First-principles data

orthorhombic In4P3As in Amm2 by DFT (LDA) -> formation energy -0.21 eV/atom